IrSbTe(001) (P213) (12.8 Å film) was studied in N12-SX, where its electron affinity equals 4.07 eV.
A Ga atom occupying a B lattice site in hexagonal magnesium diboride (1 in 48) was studied in TM, where its density of states within about 0.4 eV of the Fermi level equals 0.226 states/eV per atom.
Within DFT-PBEsol, Cs2CdTiO4 (I-4) is found to have a volume of 19.9 Å³/atom.
Within optPBE-vdW, a W atom occupying a Cu lattice site (site 1 of 2) in kesterite CZTSe (1 in 8) (remark: doubtful) is found to have a net spin moment of the cell of 0.057 μB and a largest spin moment on one atom of 0.044 μB.
GdNiO3 (gadolinium nickelate) (R-3c) was studied in DFT-r2SCAN, where its spin polarisation near the Fermi level equals 91.53 % and its largest spin moment on one atom equals 6.759 μB.
Experiment gives bulk In2S3 (β, I41/amd) a band gap of 2.0 eV (direct). corundum-type indium sulfide(11-20) (13.1 Å film) was studied in HSE12s, where its calculated band gap equals 1.45 eV.
Within PET-OMat-S (machine-learned potential), Ni3CoPt2 (Pm) is found to have an energy of formation of -0.06 eV/atom.
LaPt3Sb(100) (I4mm) (10.4 Å film) was studied in DFT-PBEsol, where its density of states within about 0.2 eV of the Fermi level equals 0.531 states/eV per atom.
C substituting for N (next to 4 Al) in Sc2Al3N5 (Imm2) (1 in 25) was studied in DFT-PBEsol, where its net spin moment of the cell equals 1 μB and its largest spin moment on one atom equals 0.394 μB.
Within DD-RSH-CAM+SOC, neutral antisite S on the Sn sublattice (site 2 of 2) in Ti2Sn3S10 (P-3m1) (45-atom cell) is found to have a calculated widest gap near the Fermi level of 1.344 eV and a calculated gap between filled and empty levels of 1.344 eV.
Within DFT-PBEsol, a (10-10)-oriented slab of CoPt (about 9 Å thick, with Pd for the outermost Pt) is found to have a work function of 5.20 eV.
A Re atom occupying a Nb lattice site in cubic double perovskite strontium aluminum niobate (1 in 4) was studied in DFT-r2SCAN, where its net spin moment of the cell equals 2 μB.
Pb3SSeTe(100) (C2/m) (13.0 Å film) was studied in r²SCAN+rVV10, where its electron affinity equals 3.71 eV.
Ca2HfPbO6(010) (P21/c) (11.6 Å film) was studied in DFT-HSE06, where its calculated band gap equals 3.40 eV.
Within DFT-PBEsol, Co substituting for Ni (next to 6 Ir, 2 Ni and 4 Zr) in Zr2Ir3Ni3 (Pmmm) (1 in 12) is found to have a density of states within about 0.4 eV of the Fermi level of 0.820 states/eV per atom.
Within DFT-PBEsol, Hf4InC2Sb (P-6m2) is found to have a bulk modulus of 146 GPa.
LiBaBiI3Cl3 (P1) was studied in AM05 (remark: doubtful: it includes the strain energy of another functional's geometry), where its energy of formation equals -1.40 eV/atom.
Within DFT (LDA), the (010) surface of Ir7Rh3 (C2/m) (5.7 Å film) (remark: doubtful: it includes the strain energy of another functional's geometry) is found to have a surface energy of 3.73 J/m2.
A Mn atom occupying a Si lattice site (next to 2 Ge and 2 Sn) in ordered Sn0.375Ge0.375Si0.25 (Pmm2) (1 in 8) was studied in DFT-HSE06 (remark: doubtful: the moment doesn't fit the electron count, so bands are partly filled on this k-mesh), where its calculated gap between filled and empty levels equals 0.000 eV, its net spin moment of the cell equals 3.749 μB and its largest spin moment on one atom equals 4.165 μB.
A (110)-oriented slab of YPd2Sn (about 7 Å thick, with Ni for the outermost Pd) was studied in TASK, where its work function equals 3.01 eV.
Within DFT-PBEsol, Ti3TaAl2C2(11-20) (P3m1) (4.6 Å film) is found to have a density of states within about 0.2 eV of the Fermi level of 0.757 states/eV per atom.
Within r²SCAN+D3(BJ), a Se atom occupying a S lattice site in BH3S (Pmc21) (1 in 12) (remark: doubtful: the cell isn't fully relaxed) is found to have a substitution energy of 0.71 eV.
CeAgGe(11-20) (P63mc) (9.0 Å film) was studied in PBEsol+D3(BJ) (remark: doubtful: it includes the strain energy of another functional's geometry), where its surface energy equals 1.82 J/m2.
V4W5 (I4/mmm) was studied in DFT-r2SCAN, where its volume equals 14.6 Å³/atom.